## amorphous multicomponent oxide with In, Ga and Zn cations in a mole ratio of 10:1:1, H atom (neighbours In at 1.90 Å (which has 4 O), In at 2.12 Å (5 O); nearest O at 2.78 and 2.99 Å) at an O vacancy holding one H (charge +1; as H on metal; the missing O was bonded to 3 In; nearest metals In at 2.1 Å, In at 2.2 Å, In at 2.3 Å, In at 3.5 Å and In at 3.8 Å)
HSE06 on r2SCAN geometries results
remark: such values missed their lab check, which had only other elements; a learned potential made the glass
quadrupole coupling C_Q of ²H: 0.044 MHz
field-gradient asymmetry η: 0.36

## amorphous InGaZnO4 (cooled at 270 K/ps), H atom (of a hydroxyl; nearest O at 1.048 and 1.47 Å; its O has In at 2.17 Å (which has 6 O), In at 2.19 Å (3 O)) at interstitial H (charge -1; as a hydroxyl; nearest metals Ga at 2.2 Å, In at 2.6 Å, In at 2.6 Å, Zn at 2.9 Å and In at 3.4 Å)
HSE06 on r2SCAN geometries results
remark: such values missed their lab check, which had only other elements; a learned potential made the glass; it may ionize in a larger cell; metals trap two of the electrons, and in HSE06 such forms are almost never as stable as charge +1
quadrupole coupling C_Q of ²H: 0.105 MHz
field-gradient asymmetry η: 0.23

## surface reaction MoF2_ads → MoF_ads + F_ads on Mo(110) with 8.0 × 10¹⁴ cm⁻² of preadsorbed N, 1.12 nm² cell
harmonic transition-state theory on r2SCAN+rVV10//rev-vdW-DF2 results
remark: the same calculation in rev-vdW-DF2 missed its lab check on clean surfaces' barriers; the surface itself rearranges; only an estimate, as no saddle converged
log10 of the forward rate constant in s⁻¹ (200 °C): 9.8
log10 of the forward rate constant in s⁻¹ (300 °C): 10.3
log10 of the forward rate constant in s⁻¹ (400 °C): 10.7
log10 of the backward rate constant in s⁻¹ (300 °C, per site at unit coverages): 10.3

## an O vacancy near the interface of amorphous Al2O3 on amorphous InGaZnO4, 0.7 Å into the amorphous InGaZnO4 from interface 2, total charge +1, reaction: H in the O vacancy → the vacancy + H on a nearby anion
HISS + transition-state theory with a kT/h prefactor results
remark: one path at one site in one model; may include a change elsewhere in the stack; not checked against measurements
log10 of the zero-point-corrected forward rate per second (at 125 °C): -12.7
log10 of the zero-point-corrected forward rate per second (at 400 °C): -2.0
log10 of the zero-point-corrected reverse rate per second (at 125 °C): 1.7
log10 of the zero-point-corrected reverse rate per second (at 400 °C): 6.5